Calculated properties

- CaCdZn6S8 (P-42m): SevenNet-0 (machine-learned potential) bulk modulus B0 63 GPa
- SiPd (P63/mmc): PBEsol bulk modulus B0 166 GPa
- MgSnN2 (magnesium tin nitride) (R3m): PET-OMAD-S (machine-learned potential) bulk modulus B0 120 GPa
- Cu2AgBr3 (I-4m2): PET-OMat-S (machine-learned potential) bulk modulus B0 39 GPa
- Nb2CSb MAX phase (P6_3/mmc): MACE-MPA-0 (machine-learned potential) bulk modulus B0 195 GPa
- Al4PbCaSe8 (P422): PET-MAD-S 1.6 (machine-learned potential) bulk modulus B0 37 GPa
- Sn2NiCo (Pnnm): MACE-MPA-0 (machine-learned potential) bulk modulus B0 115 GPa
- Si2CO6 (C2): LDA bulk modulus B0 84 GPa